Calculated properties

1. Ba2CdAs2 (Cmc21): HSEsol enthalpy of formation -1.11 eV atom⁻¹
2. MnTl₂O₃ (Imma): r2SCAN+U enthalpy of formation -1.25 eV atom⁻¹
3. CrN (P2₁/m): r²SCAN enthalpy of formation -0.62 eV atom⁻¹ [expt.: CrN (fcc, Fm-3m): formation enthalpy -123.5 kJ/mol, or -0.64 eV/atom (298 K)]
4. Mn₃Li₅Sb₄ (P-43m): r²SCAN enthalpy of formation -0.49 eV atom⁻¹
5. Al₂MgSe₄ (P-3m1): r2SCAN+rVV10 enthalpy of formation -1.13 eV atom⁻¹
6. FeCoF₆ (P2₁/c): r²SCAN enthalpy of formation -2.39 eV atom⁻¹
7. Co₄YB₃C (P2₁/m): PBE enthalpy of formation -0.37 eV atom⁻¹
8. U₂ThSe₃S₃ (P-62m): r²SCAN enthalpy of formation -1.86 eV atom⁻¹
9. Na3TiOF5 (P21): r²SCAN enthalpy of formation -3.24 eV atom⁻¹
10. IrNiRe (P2₁/m): r²SCAN enthalpy of formation -0.16 eV atom⁻¹
11. GeSb2O6 (P312): r2SCAN+D4 enthalpy of formation -1.56 eV atom⁻¹
12. Al₄MnKRbO₉ (Cm): r2SCAN+U enthalpy of formation -2.87 eV atom⁻¹
13. TaSbO₃ (C2/m): r2SCAN+D4 enthalpy of formation -2.26 eV atom⁻¹
14. WMn₂CoO₆ (R3): r2SCAN+U enthalpy of formation -1.97 eV atom⁻¹
15. AgCsGeF₆ (P312): r²SCAN enthalpy of formation -2.51 eV atom⁻¹
16. Cr₃Rb₂O₆ (P-31m): r2SCAN+U enthalpy of formation -2.10 eV atom⁻¹
17. Mn₃SeS₂ (Immm): HSE06 enthalpy of formation -1.11 eV atom⁻¹
18. Ho2PoS2 (Immm): r2SCAN+rVV10 enthalpy of formation -2.04 eV atom⁻¹
19. UAs₂ (P4/nmm): r²SCAN enthalpy of formation -0.89 eV atom⁻¹ [expt.: formation enthalpy -251 kJ/mol (298 K)]
20. DySiS3 (R-3): r2SCAN+rVV10 enthalpy of formation -1.49 eV atom⁻¹
21. BiAs₉Te₆ (R3m): r2SCAN+rVV10 enthalpy of formation 0.03 eV atom⁻¹
22. BaAl(BO3)F2 (P63/m): r2SCAN+rVV10 enthalpy of formation -3.50 eV atom⁻¹
23. ThNiTe (Pnma): r2SCAN+rVV10 enthalpy of formation -0.90 eV atom⁻¹
24. ZnCuP (F-43m): r²SCAN enthalpy of formation -0.14 eV atom⁻¹